DFT results

## HfCp2Cl2 adsorbed on bare θ-TaN(0001), ending in Ta, coverage 1.12 per nm², reacted: split into HfC10H10Cl (on Ta) and Cl (on Ta), 1 Hf-Cl bond opened
rev-vdW-DF2 results
remark: the same calculation in r2SCAN+rVV10 missed its lab check; the surface is metastable, as it has a lower form; other products may be lower
reaction energy for chemisorption from the gas, with reaction at the surface (negative = exothermic): -4.23 eV

## SiF2(ads) on Si0.5Ge0.5(100)-(2×1)-H, with two H per dimer, one on each atom, coverage 0.82 per nm², reacted: its Si on 1 Ge and 1 Si, inserted into a surface bond, and in the surface 1 Ge-Si bond opened
rev-vdW-DF2//r2SCAN+rVV10 results
remark: not checked against measurements; one random arrangement of the alloy; other products may be lower
reaction energy for chemisorption from the gas, with reaction at the surface (negative = exothermic): -1.63 eV

## Cr(CO)6 on p(2×2)-O/Ru(0001), 0.25 ML O in hcp hollows, coverage 0.99 per nm², reacted: split into CrC5O5 (on Ru) and CO (on Ru), 1 Cr-C bond opened
vdW-DF2 results
remark: not checked against measurements; other products may be lower
reaction energy for chemisorption from the gas, with reaction at the surface (negative = exothermic): -1.08 eV

## SiMe3(OH) adsorbed on hydroxylated monoclinic ZrO2(-111), with 4.5 bridging OH per nm², coverage 0.75 per nm², reacted: split into SiC3H9O (on Zr) and H (on O), 1 O-H bond opened
ωB97M-V//r2SCAN+rVV10 results
remark: not checked against measurements; other products may be lower
reaction energy for chemisorption from the gas, with reaction at the surface (negative = exothermic): -1.74 eV

## CF2 adsorbed on hydroxylated bixbyite Y2O3(111), with 3.1 bridging OH per nm², coverage 0.52 per nm², reacted: split into CO (with O from the surface, on Y) and 2 × F (on Y), 2 C-F bonds opened
ωB97M-V//r2SCAN+rVV10 results
remark: not checked against measurements; other products may be lower
reaction energy for chemisorption from the gas, with reaction at the surface (negative = exothermic): -5.36 eV

## 1,3-dimethylimidazol-2-ylidene adsorbed on α-cristobalite SiO2(101) with 4.9 single silanols per nm², coverage 0.61 per nm², reacted: C5H9N2 (with H from the surface, unbound)
RPBE-D3//r2SCAN+rVV10 results
remark: the same calculation in r2SCAN+rVV10 missed its lab check
reaction energy for chemisorption from the gas, with reaction at the surface (negative = exothermic): -1.74 eV

## adsorbed HF on bare amorphous Al2O3, coverage 0.90 per nm², reacted: split into F (on Al) and H (on O), 1 F-H bond opened
HSE06-D3//r2SCAN+rVV10 results
remark: not checked against measurements; one small patch, and a learned potential made the glass; other products may be lower
reaction energy for chemisorption from the gas, with reaction at the surface (negative = exothermic): -2.52 eV

## SiCl4 on the clean (001) surface of tetragonal β-Mo2N-type W2N, coverage 0.68 per nm², reacted: split into Si (on W) and 4 × Cl (on W), 4 Si-Cl bonds opened
rev-vdW-DF2 results
remark: the same calculation in r2SCAN+rVV10 missed its lab check; the surface is metastable, as it has a lower form; other products may be lower
reaction energy for chemisorption from the gas, with reaction at the surface (negative = exothermic): -5.84 eV

## TiBr4 adsorbed on the clean W(110) surface, coverage 0.88 per nm², reacted: split into TiBr2 (on W) and 2 × Br (on W), 2 Br-Ti bonds opened
r2SCAN+rVV10 results
remark: this method missed its lab check; other products may be lower
reaction energy for chemisorption from the gas, with reaction at the surface (negative = exothermic): -4.73 eV

## Ta(NMe2)5 adsorbed on amorphous InGaZnO4 with 6.9 OH per nm², coverage 0.86 per nm², reacted: TaC10H31N5 (with H from the surface, on Ga and O)
rev-vdW-DF2//r2SCAN+rVV10 results
remark: not checked against measurements; one small patch, and a learned potential made the glass; the surface is metastable, as it has a lower form; other products may be lower
reaction energy for chemisorption from the gas, with reaction at the surface (negative = exothermic): -1.65 eV

## adsorbed MoO2Cl2 on an isolated S-deficient MoS2 monolayer, one out of every 16 upper-face S atoms being absent, coverage 0.72 per nm², reacted: split into MoOCl2 (on S) and O (on Mo), 1 Mo-O bond opened
RPBE-D3//r2SCAN+rVV10 results
remark: not checked against measurements; other products may be lower
reaction energy for chemisorption from the gas, with reaction at the surface (negative = exothermic): -1.13 eV

## SF6 adsorbed on Si(100)-(2×1), with one NH2 and one H on each dimer, and every NH2 on the same side of the row, coverage 0.85 per nm², reacted: split into SF4 (unbound) and 2 × F (on Si), 2 S-F bonds opened
rev-vdW-DF2//r2SCAN+rVV10 results
remark: not checked against measurements; other products may be lower
reaction energy for chemisorption from the gas, with reaction at the surface (negative = exothermic): -4.17 eV

## SiH2I2 on bare beta-Ga2O3(010), coverage 0.73 per nm², reacted: split into SiH2 (on O) and 2 × I (on Ga), 2 I-Si bonds opened
r2SCAN+rVV10 results
remark: not checked against measurements; the surface is metastable, as it has a lower form; other products may be lower
reaction energy for chemisorption from the gas, with reaction at the surface (negative = exothermic): -5.10 eV

## H2O2 on a (2×1)-O overlayer at threefold hollows on Mo(110), θ_O = 1/2 ML, coverage 0.89 per nm², reacted: split into 2 × OH (on Mo), 1 O-O bond opened
vdW-DF2 results
remark: not checked against measurements; other products may be lower
reaction energy for chemisorption from the gas, with reaction at the surface (negative = exothermic): -5.52 eV

## F2 adsorbed on 4H-SiC(0001), with one OH on each top Si atom, coverage 1.02 per nm², reacted: split into F (on Si) and HF (with H from the surface, unbound), 1 F-F bond opened
ωB97M-V//r2SCAN+rVV10 results
remark: not checked against measurements; an idealized termination; other products may be lower
reaction energy for chemisorption from the gas, with reaction at the surface (negative = exothermic): -4.09 eV

## CF2 on the hydroxylated (-111) facet of monoclinic-phase HfO2 bearing both terminal (2.3 nm⁻²) and bridging (2.3 nm⁻²) OH, coverage 0.76 per nm², reacted: split into CHF (with H from the surface, on O) and F (on Hf), 1 C-F bond opened
r2SCAN+rVV10 results
remark: not checked against measurements; other products may be lower
reaction energy for chemisorption from the gas, with reaction at the surface (negative = exothermic): -2.97 eV

## PCl3 adsorbed on the clean Cu(111) surface, coverage 1.14 per nm², reacted: split into P (on Cu) and 3 × Cl (on Cu), 3 P-Cl bonds opened
r2SCAN+rVV10 results
remark: this method missed its lab check; other products may be lower
reaction energy for chemisorption from the gas, with reaction at the surface (negative = exothermic): -4.28 eV

## BCl3 on fluorinated wurtzite ZnO(10-10) with 11.9 F/nm², coverage 0.75 per nm², reacted: split into BCl2 (on O) and Cl (on Zn), 1 B-Cl bond opened
ωB97M-V//r2SCAN+rVV10 results
remark: not checked against measurements; the surface is metastable, as it has a lower form; other products may be lower
reaction energy for chemisorption from the gas, with reaction at the surface (negative = exothermic): -2.05 eV

## SiH2Cl2/r-SnO2(110) (clean), coverage 0.78 per nm², reacted: split into SiHCl2 (on O) and H (on O), 1 Si-H bond opened
rev-vdW-DF2//r2SCAN+rVV10 results
remark: not checked against measurements; electrons probably enter the slab's conduction band, so it's sensitive to the cell and method; depends on the slab's thickness; other products may be lower
reaction energy for chemisorption from the gas, with reaction at the surface (negative = exothermic): -3.73 eV

## AlMe2(OiPr) adsorbed on bare RuAl(110), coverage 1.00 per nm², reacted: split into AlC4H10O (on Al and Ru) and CH3 (on Ru), 1 Al-C bond opened
rev-vdW-DF2 results
remark: the same calculation in r2SCAN+rVV10 missed its lab check; counts from the monomer, though the vapour can be largely dimers; other products may be lower
reaction energy for chemisorption from the gas, with reaction at the surface (negative = exothermic): -2.69 eV

## hexafluorobutadiene adsorbed on bare C54-TiSi2(001), coverage 0.64 per nm², reacted: split into C4F3 (on Si and Ti) and 3 × F (on Ti), 3 C-F bonds opened
r2SCAN+rVV10 results
remark: not checked against measurements; the thin slab distorts; the surface is metastable, as it has a lower form; other products may be lower
reaction energy for chemisorption from the gas, with reaction at the surface (negative = exothermic): -8.75 eV

## Si2H6 on clean AlN(10-10), coverage 1.08 per nm², reacted: split into Si2H4 (on N) and 2 × H (on Al), 2 Si-H bonds opened
r2SCAN+rVV10 results
remark: not checked against measurements; other products may be lower
reaction energy for chemisorption from the gas, with reaction at the surface (negative = exothermic): -4.42 eV

## SiMe3Cl adsorbed on GaN(0001), with OH on three in four of the top Ga atoms and H2O on the rest, coverage 0.95 per nm², reacted: split into SiC3H10O (with OH from the surface, unbound) and Cl (on Ga), 1 Si-Cl bond opened
r2SCAN+rVV10 results
remark: not checked against measurements; the slab has an unscreened polarization field; the surface is metastable, as it has a lower form; other products may be lower
reaction energy for chemisorption from the gas, with reaction at the surface (negative = exothermic): -1.34 eV

## F2 on the 2×1 reconstructed Ge(100) surface terminated by one H per dimer atom, coverage 0.78 per nm², reacted: split into HF (with H from the surface, unbound) and F (on Ge), 1 F-F bond opened
HSE06-D3//r2SCAN+rVV10 results
remark: not checked against measurements
reaction energy for chemisorption from the gas, with reaction at the surface (negative = exothermic): -6.52 eV

## N2O on a TiN(111) slab whose next N layer is fully exchanged for O, coverage 1.08 per nm², reacted: split into N2 (unbound) and O (on Ti), 1 N-O bond opened
vdW-DF2 results
remark: not checked against measurements; an idealized termination; other products may be lower
reaction energy for chemisorption from the gas, with reaction at the surface (negative = exothermic): -4.24 eV

## MoO2Cl2 adsorbed on bare Ir(111), coverage 0.98 per nm², reacted: split into MoO2Cl (on Ir) and Cl (on Ir), 1 Mo-Cl bond opened
rev-vdW-DF2 results
remark: the same calculation in r2SCAN+rVV10 missed its lab check; other products may be lower
reaction energy for chemisorption from the gas, with reaction at the surface (negative = exothermic): -2.15 eV

## adsorption of SiCl4 on InP(100)-(2×2) with P–P dimers, each bonded to one H, coverage 0.72 per nm², reacted: split into SiCl3 (on P) and Cl (on In), 1 Si-Cl bond opened
rev-vdW-DF2//r2SCAN+rVV10 results
remark: not checked against measurements; other products may be lower
reaction energy for chemisorption from the gas, with reaction at the surface (negative = exothermic): -0.69 eV

## HCl on bare beta-Si3N4(0001), coverage 0.67 per nm², reacted: split into Cl (on Si) and H (on N), 1 Cl-H bond opened
ωB97M-V//r2SCAN+rVV10 results
remark: not checked against measurements; the surface is metastable, as it has a lower form; other products may be lower
reaction energy for chemisorption from the gas, with reaction at the surface (negative = exothermic): -3.65 eV

## SiH2(NEt2)2 adsorbed on hydroxylated anatase TiO2(001), with 4.7 terminal OH per nm², coverage 0.39 per nm², reacted: its Si on 1 O, rearranged, and in the adsorbate 1 Si-H bond opened and 1 N-H bond formed, and in the surface 1 O-H bond opened and 1 O-H bond formed
rev-vdW-DF2//r2SCAN+rVV10 results
remark: not checked against measurements; electrons probably enter the slab's conduction band, so it's sensitive to the cell and method; the real surface's reconstruction is left out; other products may be lower
reaction energy for chemisorption from the gas, with reaction at the surface (negative = exothermic): -1.78 eV

## HCl on clean RuO2(110), coverage 0.85 per nm², reacted: split into Cl (on Ru) and H (on O), 1 Cl-H bond opened
RPBE results
remark: the same calculation in r2SCAN+rVV10 missed its lab check; the slab's magnetism is unchecked
reaction energy for chemisorption from the gas, with reaction at the surface (negative = exothermic): -1.43 eV

## SiMe3(NHSiMe3) adsorbed on bare Co(0001), coverage 0.68 per nm², reacted: split into Si2C5H16N (on Co) and CH3 (on Co), 1 Si-C bond opened
vdW-DF2 results
remark: the same calculation in r2SCAN+rVV10 missed its lab check; other products may be lower
reaction energy for chemisorption from the gas, with reaction at the surface (negative = exothermic): -0.19 eV